Relaxed structures from a DFT study of an N vacancy near the interface of HfO2 on GaN(0001)

They can include metastable forms and reference structures, such as a clean host or a free molecule. Learned potentials proposed many of the starting structures, and made any amorphous part.

A periodic cell (Ga150H8Hf72N149O146, net moment 1 μB), relaxed in HSE06:
525
Lattice="11.037 11.47 0 -11.92 11.47 0 0.3635 -0.1144 23.3649" pbc="T T T"
N -2.523 2.615 0.095
N 2.569 3.99 0.124
N -6.585 6.402 0.131
N 4.888 6.401 0.132
N -1.225 7.882 0.098
N -10.481 10.264 0.121
N 0.998 10.268 0.109
N -5.199 11.902 0.088
N 6.284 11.903 0.082
N -2.971 14.084 0.089
N -6.144 14.864 0.088
N 5.339 14.869 0.085
N 2.129 15.464 0.117
N -1.667 19.351 0.098
N 0.576 1.604 0.199
N -0.498 4.735 0.165
N 1.838 7.036 0.15
N -4.475 8.646 0.213
N 7.002 8.644 0.21
N -7.31 9.357 0.223
N 4.17 9.354 0.215
N 0.136 13.084 0.178
N -0.944 16.206 0.153
N 1.4 18.507 0.154
N -3.465 5.651 0.282
N -2.151 10.937 0.325
N 9.335 10.937 0.333
N -3.914 17.119 0.279
N -8.252 12.461 0.372
N 3.232 12.469 0.354
Ga 4.372 4.585 0.73
Ga 0.557 8.442 0.698
Ga -2.655 9.086 0.729
Ga 3.933 16.057 0.725
Ga 0.115 19.909 0.706
Ga -3.098 20.557 0.726
Ga -0.741 2.924 0.832
Ga -3.927 3.802 0.785
Ga 1.263 5.275 0.813
Ga -1.639 6.122 0.837
Ga -5.635 10.086 0.85
Ga 5.844 10.088 0.845
Ga -8.678 10.608 0.772
Ga 2.807 10.615 0.751
Ga -3.435 12.327 0.79
Ga 8.048 12.327 0.79
Ga -1.188 14.397 0.821
Ga -4.373 15.27 0.785
Ga 0.818 16.744 0.805
Ga -2.088 17.589 0.829
Ga 3.553 7.621 0.901
Ga -6.527 13.11 0.873
Ga 4.957 13.114 0.864
Ga -9.671 13.684 0.91
Ga 1.81 13.687 0.897
Ga 3.116 19.093 0.901
Ga -4.843 6.873 0.955
Ga 6.629 6.872 0.954
Ga -11.81 11.399 0.993
Ga -0.339 11.409 0.968
N 4.442 4.59 2.73
N 0.518 8.416 2.701
N -2.586 9.145 2.733
N 2.748 10.688 2.738
N 4.006 16.06 2.724
N 0.072 19.874 2.711
N -3.037 20.616 2.727
N -0.797 3.015 2.8
N -3.896 3.831 2.759
N 1.358 5.338 2.778
N -1.692 6.123 2.795
N -7.898 7.633 2.827
N 3.571 7.635 2.829
N -5.645 9.985 2.805
N 5.829 9.987 2.798
N -8.745 10.678 2.766
N -3.451 12.244 2.756
N 8.031 12.244 2.755
N -6.539 13.022 2.807
N 4.947 13.028 2.797
N -9.649 13.742 2.844
N 1.831 13.744 2.829
N -1.245 14.49 2.789
N -4.347 15.297 2.759
N 0.914 16.801 2.767
N -2.147 17.584 2.784
N -4.808 6.87 2.858
N 6.659 6.867 2.858
N -0.381 11.441 2.862
N -0.813 22.895 2.89
Ga -2.574 2.546 3.413
Ga 2.695 4.075 3.412
Ga -0.392 4.813 3.421
Ga -3.45 5.603 3.435
Ga 4.88 6.35 3.441
Ga 1.788 7.13 3.414
Ga -1.235 7.915 3.397
Ga -4.336 8.678 3.422
Ga 7.132 8.676 3.414
Ga -7.415 9.43 3.41
Ga 4.059 9.431 3.402
Ga -10.493 10.149 3.428
Ga 0.991 10.175 3.377
Ga -2.166 10.925 3.408
Ga 9.312 10.921 3.413
Ga -5.206 11.755 3.431
Ga 6.274 11.755 3.426
Ga -8.308 12.46 3.412
Ga 3.177 12.468 3.396
Ga -3.018 14.018 3.41
Ga -6.125 14.818 3.398
Ga 5.361 14.821 3.393
Ga 2.258 15.546 3.402
Ga -0.838 16.286 3.413
Ga -3.904 17.07 3.433
Ga 4.452 17.818 3.433
Ga 1.357 18.587 3.402
Ga -1.695 19.376 3.384
Ga 0.507 1.758 3.47
Ga 0.064 13.237 3.453
N 0.977 10.241 5.31
N 3.176 12.487 5.346
N 5.373 14.796 5.349
N 0.5 1.766 5.409
N -2.577 2.533 5.377
N 2.699 4.081 5.372
N -0.386 4.822 5.383
N -3.451 5.608 5.386
N -6.558 6.366 5.38
N 4.893 6.37 5.391
N 1.787 7.149 5.392
N -1.217 7.908 5.387
N -4.322 8.658 5.383
N 7.13 8.655 5.371
N -7.42 9.413 5.369
N 4.047 9.411 5.36
N -2.149 10.933 5.365
N 9.327 10.931 5.369
N -5.214 11.717 5.374
N 6.263 11.716 5.369
N -8.316 12.469 5.364
N 0.058 13.26 5.392
N -3.021 14.006 5.375
N -6.12 14.79 5.355
N 2.269 15.552 5.361
N -0.831 16.303 5.377
N -3.916 17.073 5.386
N 1.375 18.592 5.366
N -1.704 19.364 5.356
N 0.518 21.634 5.383
Ga 2.276 2.278 5.986
Ga -0.818 3.046 6.037
Ga -3.895 3.817 5.997
Ga 4.469 4.582 5.998
Ga 1.369 5.351 6.016
Ga -1.682 6.121 6.017
Ga -4.789 6.88 6.012
Ga 6.666 6.88 6.012
Ga 3.557 7.644 6.021
Ga -2.556 9.153 6.041
Ga 8.89 9.155 6.023
Ga -5.655 9.926 6.005
Ga 5.806 9.927 5.999
Ga -8.75 10.681 5.998
Ga 2.74 10.704 5.97
Ga 11.097 11.439 5.998
Ga -0.382 11.467 5.972
Ga -3.452 12.214 6.012
Ga 8.023 12.212 6.013
Ga -6.546 12.989 5.972
Ga 4.941 12.998 5.965
Ga 1.84 13.755 5.97
Ga -1.262 14.528 6.029
Ga -4.349 15.282 5.997
Ga 4.039 16.054 5.989
Ga 0.935 16.813 6.006
Ga -2.146 17.586 6.011
Ga 3.145 19.107 5.999
Ga 0.053 19.858 6.018
Ga 0.53 8.503 6.05
N 2.279 2.265 7.932
N 4.479 4.573 7.941
N 5.787 9.903 7.948
N -8.753 10.673 7.946
N 2.726 10.686 7.917
N -0.386 11.463 7.926
N -6.533 12.964 7.913
N 4.941 12.966 7.905
N 1.839 13.747 7.915
N -4.34 15.268 7.949
N 7.14 15.265 7.949
N 4.047 16.046 7.933
N -0.815 3.032 8.011
N 1.364 5.316 7.979
N -1.708 6.076 7.978
N -4.796 6.875 7.973
N 6.642 6.876 7.974
N 3.481 7.627 7.988
N -2.505 9.114 8.005
N 8.883 9.153 7.981
N -5.648 9.903 7.955
N 11.094 11.446 7.951
N -3.445 12.183 7.966
N 8.018 12.186 7.967
N -1.252 14.521 8.002
N 0.934 16.808 7.974
N -2.158 17.576 7.975
N 3.14 19.099 7.962
N 0.042 19.853 7.976
Ga 0.932 10.131 8.433
Ga -8.299 12.468 8.537
Ga 3.172 12.477 8.524
Ga -6.118 14.747 8.536
Ga 5.361 14.744 8.53
Ga 2.284 15.524 8.539
Ga 0.531 1.742 8.594
Ga 2.722 4.045 8.551
Ga -0.392 4.826 8.647
Ga -3.484 5.587 8.589
Ga 4.858 6.364 8.6
Ga -4.315 8.652 8.639
Ga 7.113 8.66 8.633
Ga -7.42 9.408 8.593
Ga 4.022 9.402 8.59
Ga -2.11 10.915 8.635
Ga 9.35 10.924 8.637
Ga -5.223 11.685 8.584
Ga 6.24 11.679 8.58
Ga 0.095 13.224 8.58
Ga -3.029 13.971 8.576
Ga 8.443 13.966 8.583
Ga -0.833 16.321 8.633
Ga -3.936 17.069 8.581
Ga 4.466 17.829 8.593
Ga 1.377 18.594 8.604
Ga -1.73 19.353 8.643
Ga 0.503 21.65 8.562
Ga 1.671 7.122 8.658
Ga -1.204 7.803 8.713
N 0.922 10.155 10.41
N 3.19 12.469 10.445
N 2.756 4.028 10.488
N -3.509 5.575 10.538
N -7.448 9.412 10.548
N 4.022 9.408 10.545
N -5.22 11.668 10.529
N 6.25 11.663 10.525
N -8.277 12.472 10.461
N -3.031 13.95 10.547
N -6.111 14.722 10.461
N 5.364 14.717 10.456
N 2.317 15.503 10.476
N -3.948 17.055 10.53
N 0.494 21.663 10.497
N 0.562 1.755 10.568
N 4.869 6.351 10.564
N 1.793 7.097 10.649
N -4.363 8.671 10.589
N 7.107 8.673 10.586
N -2.103 10.927 10.597
N 9.374 10.93 10.601
N 0.123 13.226 10.551
N 8.441 13.943 10.555
N -0.82 16.322 10.644
N 4.435 17.822 10.558
N 1.354 18.584 10.588
N -1.736 19.347 10.601
N -0.385 4.84 10.661
N -1.315 7.865 10.666
Ga 2.685 10.704 11.047
Ga -4.375 15.251 11.047
Ga 2.366 2.256 11.126
Ga -0.814 3.01 11.072
Ga 4.518 4.523 11.121
Ga -4.816 6.888 11.145
Ga 6.659 6.888 11.14
Ga 0.458 8.435 11.125
Ga -8.772 10.713 11.081
Ga 4.942 12.951 11.147
Ga 1.924 13.732 11.113
Ga -1.248 14.491 11.059
Ga 7.096 15.241 11.054
Ga 4.079 15.994 11.113
Ga 1.022 16.746 11.128
Ga 0.024 19.915 11.117
Ga 1.457 5.256 11.155
Ga 3.561 7.651 11.198
Ga -0.334 11.432 11.211
Ga -3.477 12.136 11.159
Ga 7.991 12.129 11.165
Ga -6.525 12.956 11.161
Ga 3.122 19.122 11.187
Ga -1.791 6.094 11.322
Ga 8.872 9.154 11.336
Ga -5.708 9.936 11.264
Ga 5.76 9.934 11.266
Ga 11.135 11.441 11.252
Ga -2.223 17.587 11.291
Ga -2.614 9.162 11.359
O 2.492 11.012 12.836
O -0.889 2.776 12.921
H 8.85 9.245 12.891
H -2.658 9.283 12.913
O -8.977 11.019 12.865
O 4.913 12.739 12.947
O -1.328 14.255 12.908
O -4.409 15.145 12.916
O 7.065 15.135 12.923
O -7.127 15.689 12.947
O 4.354 15.695 12.939
O 1.615 16.736 12.94
O 2.497 2.378 13.021
O 2.052 5.249 12.963
O -5.079 6.89 12.986
O 6.402 6.882 12.983
O 0.632 8.633 12.992
O -6.557 12.736 12.962
O 2.056 13.85 13.006
O 0.19 20.094 12.989
O 0.332 0.077 13.122
O -2.251 6.208 13.088
O 3.393 7.861 13.085
O -5.832 9.916 13.124
O 5.642 9.913 13.128
O -0.101 11.546 13.085
O -3.616 12.078 13.082
O 7.857 12.071 13.089
O -2.659 17.706 13.066
O 2.949 19.33 13.072
Hf 1.538 7.045 13.885
Hf -3.107 13.934 13.89
Hf 8.368 13.929 13.9
Hf 1.094 18.514 13.887
Hf 0.695 1.926 13.984
Hf 0.25 13.393 13.964
Hf -5.041 5.094 14.084
Hf 3.467 12.288 14.146
Hf -5.488 16.559 14.084
Hf -6.343 8.032 14.183
Hf 5.143 8.031 14.183
Hf -8.006 12.289 14.166
Hf 3.344 4.34 14.347
Hf -10.253 10.197 14.334
Hf 1.223 10.199 14.322
Hf 2.901 15.811 14.332
O 4.703 6.028 14.617
Hf -4.602 11.08 14.608
Hf 6.877 11.076 14.622
O 4.262 17.498 14.614
O -0.042 5.991 14.687
O -0.48 17.457 14.682
Hf -2.052 6.18 15.02
O -4.675 9.007 14.987
O 6.818 9 14.98
O -2.935 15.564 15.04
Hf -2.489 17.656 15.002
O -2.501 4.086 15.054
O 1.425 12.27 15.133
O 1.481 3.408 15.201
O -8.4 10.455 15.17
O 3.078 10.455 15.153
O -10.049 12.272 15.151
O 1.037 14.878 15.181
O -1.461 13.297 15.346
O -1.021 1.832 15.364
O 2.412 5.915 15.422
O 3.526 13.99 15.441
O 1.974 17.381 15.416
O 1.445 8.283 15.468
O -6.35 11.847 15.547
O 5.119 11.852 15.535
O -4.179 13.178 15.496
O 7.297 13.165 15.503
O -7.947 13.991 15.456
O 1.005 19.752 15.47
O -4.05 6.286 15.565
O -4.487 17.756 15.558
O -0.16 10.161 15.785
O -5.903 15.553 15.775
O 5.576 15.552 15.772
O -0.594 21.631 15.799
O -2.945 10.734 15.867
O 8.543 10.73 15.871
O -7.197 8.375 16.11
O 4.284 8.379 16.105
O -1.795 7.941 16.227
O -2.231 19.409 16.225
Hf 0.696 4.95 16.326
Hf 0.256 16.414 16.316
Hf -3.644 8.868 16.664
Hf 7.842 8.862 16.66
Hf -1.201 11.652 16.668
Hf 10.279 11.65 16.677
Hf -5.904 13.687 16.696
Hf 5.571 13.687 16.689
Hf 4.186 10.385 16.846
O -1.941 16.735 16.85
Hf -2.105 3.137 16.899
O -1.502 5.263 16.859
Hf -7.29 10.38 16.859
Hf -2.548 14.609 16.887
Hf 2.981 7.121 17.002
Hf -9.391 13.683 17.043
Hf 2.087 13.682 17.03
Hf 2.539 18.583 17.004
O 6.23 10.166 17.131
Hf -0.002 8.585 17.158
O -5.252 10.156 17.153
Hf -0.439 20.052 17.17
O 4.652 5.859 17.316
O 1.996 15.809 17.34
O 4.21 17.325 17.318
O 2.435 4.344 17.352
Hf -4.804 5.455 17.416
Hf -5.244 16.929 17.411
O 0.734 6.597 17.497
O 0.406 12.682 17.544
O 0.297 18.06 17.49
O 0.846 1.216 17.553
O -0.105 3.618 17.622
O -4.377 14.921 17.569
O 7.098 14.915 17.57
O -0.547 15.076 17.6
O -8.369 11.984 17.713
O 3.106 11.982 17.706
O -4.561 7.495 17.895
O 6.909 7.5 17.89
O 2.062 8.893 17.858
O 1.623 20.358 17.863
O -2.115 12.912 18.023
O 9.366 12.91 18.035
O -7.496 14.29 18.106
O 3.977 14.284 18.101
O -0.846 10.197 18.177
O -1.287 21.669 18.186
O 5.676 12.386 18.344
O -5.8 12.389 18.351
O -3.279 9.574 18.672
O 8.197 9.571 18.669
Hf 3.826 4.726 18.802
O -3.07 5.789 18.829
O 4.421 9.842 18.841
Hf 3.381 16.188 18.803
Hf -1.544 17.098 18.849
O -3.509 17.275 18.817
Hf -1.105 5.616 18.863
O -7.062 9.85 18.858
O 3.067 6.713 19.071
O -1.035 7.641 19.119
O 2.623 18.175 19.075
O -1.445 19.12 19.111
Hf 0.051 2.265 19.2
Hf -5.098 10.562 19.171
Hf 6.379 10.561 19.158
Hf -0.393 13.74 19.188
O -6.053 16.31 19.243
O 5.421 16.303 19.244
O 2.121 2.757 19.335
O 1.666 14.248 19.333
Hf -7.575 12.61 19.617
Hf 3.904 12.605 19.613
O -1.844 15.203 19.637
O -1.404 3.721 19.654
Hf -3.572 7.586 19.715
Hf -8.624 8.911 19.72
Hf 2.857 8.912 19.712
Hf -4.027 19.058 19.717
Hf -1.824 10.475 19.943
Hf 9.653 10.473 19.946
O -0.07 0.561 20.31
O -0.504 12.031 20.295
O -5.039 8.91 20.437
O 6.433 8.912 20.437
O -9.139 10.694 20.372
O 2.352 10.699 20.363
O -3.551 11.634 20.432
O 7.925 11.629 20.425
O -6.194 11.528 20.742
O 5.284 11.523 20.733
O -6.364 13.968 20.699
O 5.116 13.963 20.697
O 1.362 5.12 20.796
O 0.911 16.598 20.814
O 1.36 7.89 20.856
O 0.924 19.361 20.865
O 3.908 4.701 20.957
O -2.433 8.739 20.989
O 3.463 16.166 20.955
O -2.874 20.2 20.979
O -1.414 5.899 21.074
O -7.47 7.921 21.132
O 4.004 7.921 21.129
O -1.864 17.376 21.063
O -4.595 6.456 21.183
O -0.313 9.865 21.238
Hf -5.762 15.872 21.152
Hf 5.72 15.868 21.152
O -5.039 17.927 21.184
O -0.761 21.333 21.249
O 0.193 2.846 21.301
Hf -0.634 7.829 21.294
O -8.965 12.946 21.322
O 2.512 12.952 21.306
O -0.263 14.316 21.288
O -3.985 14.88 21.276
O 7.495 14.874 21.28
Hf -1.07 19.296 21.294
Hf 2.137 3.341 21.445
Hf 2.645 6.437 21.447
Hf 1.681 14.812 21.443
Hf -4.815 12.805 21.497
Hf 6.664 12.801 21.489
Hf 2.21 17.904 21.452
Hf -10.474 11.408 21.616
Hf 1.009 11.41 21.601
Hf -1.479 3.927 21.685
Hf -1.927 15.404 21.671
Hf -5.695 8.026 22.073
Hf 5.777 8.027 22.073
H -3.202 5.772 22.657
H -1.694 10.817 22.68
H 9.806 10.821 22.69
H -7.947 12.452 22.721
H 3.539 12.467 22.704
H -3.657 17.241 22.654
